Simulation summary

1. GaSc₄S₂ (space group Cmcm), neutral vacant S site, S-rich: r2SCAN meta-GGA formation energy E_f 4.81 eV
2. ordered KNaBa₀.₅Sr₀.₅O₂ (space group P-3m1): HSE06 hybrid DFT theoretical band gap 2.78 eV
3. IrNi₆Mn (space group Fm-3m): r2SCAN meta-GGA K0 219 GPa
4. Pa₃Si (space group Pm-3m): r2SCAN meta-GGA ρ 13.67 g/cm3, crystal binding energy relative to isolated atoms 6.27 eV per atom, electronic density of states at the Fermi level N(EF) 1.86 per eV per atom
5. Co4AlN5 (space group I-4), neutral N vacancy: r2SCAN meta-GGA vacancy-induced Δμ_tot 0.00 μ_B
6. InMo(PO4)3 (space group R-3), (01-12) surface: r2SCAN meta-GGA surface formation energy 0.70 J m⁻²
7. CaSrNaSiO₄F (space group P2₁/c): r2SCAN meta-GGA ρ 3.53 g/cm3, energy relative to competing phases 16 meV per atom, crystal binding energy relative to isolated atoms 5.64 eV per atom
8. LiHoTe2 (space group Fd-3m): r²SCAN+rVV10 average volume per atom 28.0 Å³ per atom
9. Zr₁₆CuCN₁₄ (space group P3m1), no spin: r2SCAN meta-GGA ρ 7.20 g/cm3, crystal binding energy relative to isolated atoms 7.00 eV per atom, electronic density of states at the Fermi level N(EF) 0.263 per eV per atom
10. Mo₂ZnO₄ (space group C2/c): r²SCAN+U formation energy -1.77 eV per atom
11. C40 niobium disilicide (space group P6₂22), temperature: 1600: PET-MAD, by classical dynamics linear thermal expansivity α averaged over 300–1600 K in MD with a foundation potential 10.9 ppm/°C
12. Cu₈Bi₄O₄S₇ (001) surface (space group P2/m): r²SCAN+rVV10 workfunction 6.06 eV
13. SnMg₂Se₄ (space group Fd-3m): HSE06 hybrid DFT theoretical band gap 0.43 eV
14. Ti3Re2AuHg (space group P4/mmm): r2SCAN meta-GGA shear modulus μ 67 GPa, E 178 GPa
15. AlInSe₃ (space group P6₁): HSE06+D3 theoretical smallest direct gap 2.80 eV, theoretical electronic band gap Eg with SOC included 2.59 eV, ρ 4.96 g/cm3, energy relative to competing phases -3 meV per atom
16. Al₆MgSiAs₈ (110) surface (space group P-42m): r2SCAN meta-GGA surface formation energy 0.83 J m⁻²
17. Pt₃Re (space group R-3m): r2SCAN meta-GGA ρ 21.27 g/cm3, crystal binding energy relative to isolated atoms 6.21 eV per atom, electronic density of states at the Fermi level N(EF) 1.052 per eV per atom
18. In₂Pb₃Te₃I₂ (space group Cmcm): r2SCAN meta-GGA ρ 6.71 g/cm3, energy relative to competing phases 77 meV per atom, crystal binding energy relative to isolated atoms 2.71 eV per atom
19. Ta₂Hf₆BaSb₄S₂₄ (space group C2/m): r2SCAN meta-GGA K0 21 GPa
20. Al₂O₃ (aluminium oxide) (space group P2₁/c), (011)-oriented surface: r2SCAN meta-GGA surface formation energy 1.55 J m⁻²; vs experiment: Al2O3 (phase not stated): mean surface energy 0.905 J/m² (polycrystal)
21. ZrSnTe (space group P4/nmm): r2SCAN meta-GGA formation energy -0.78 eV per atom
22. Zr₃MgLi₄N₆ (space group P3m1), neutral vacant N site, N-rich: r2SCAN meta-GGA formation energy E_f 1.69 eV
23. Rh₂ZrScSbTe (space group P-4m2), H in an interstitial position: r²SCAN+rVV10, against HSE06's band edges donor ionization energy ΔED from the conduction band edge 0.66 eV, energy of the defect's acceptor level (E_VBM = 0) 0.63 eV, deepest defect level measured from the nearest band edge 0.63 eV, formation energy of H_i⁺ at the VBM 1.20 eV
24. Pd6Ge2Bi (space group P-62c), (11-22) surface: r2SCAN meta-GGA (remark: on the PdGe side of (11−22), with the saddle 0.25 eV below the gas) kinetic barrier to dissociative adsorption of H₂ gas with the r2SCAN meta-GGA 0 eV
25. SnCa₂SrTe₄ (space group R-3m): r²SCAN+rVV10 total magnetic moment per atom 0.00 μB/atom
26. V₁₄CsS₄ (space group P4/mmm): DFT (PBEsol) K0 97 GPa
27. Ba₃RaO₄ (space group Pm-3m): HSE06 hybrid DFT theoretical smallest direct gap 3.12 eV, theoretical electronic band gap Eg with SOC included 2.86 eV
28. LiIrIn2 (space group Fm-3m): r2SCAN meta-GGA theoretical band gap 0.00 eV
29. ordered Hf₀.₅Zr₀.₅O₂ (space group I-4m2): r2SCAN meta-GGA ρ 6.51 g/cm3, energy relative to competing phases 41 meV per atom, crystal binding energy relative to isolated atoms 7.63 eV per atom
30. ScZr5N8 (space group C2/m): r2SCAN meta-GGA ρ 5.38 g/cm3, energy relative to competing phases 144 meV per atom, crystal binding energy relative to isolated atoms 6.73 eV per atom, electronic density of states at the Fermi level N(EF) 0.35 per eV per atom
31. CsLiWS4 (space group I-4): HSE06+D3 theoretical smallest direct gap 2.96 eV, theoretical electronic band gap Eg with SOC included 2.79 eV, ρ 4.01 g/cm3, energy relative to competing phases 99 meV per atom
32. Pb3Ru3O10 (space group I-4m2): r2SCAN meta-GGA maximum magnetic moment on an individual atom 1.10 μ_B, magnetization 0.00 T, modulus of the electron spin polarization P(EF) 0.00 %